{"compound": "Ga–Sc co-doped polar o-phase Hf0.5Zr0.5O2 (Pca2_1) with Ga on 3.12% and Sc on 3.12% of cation sites, compensated by vacancies on 1.56% of O sites", "system": "fully relaxed, one Hf15Zr15GaScO63 SQS, lowest unconstrained polarization switching pathway found for 32 f.u.", "method": "r2SCAN+rVV10", "volume per cation site (at the transition state) [Å³]": 33.49, "calculated band gap (at the transition state) [eV]": 4.21}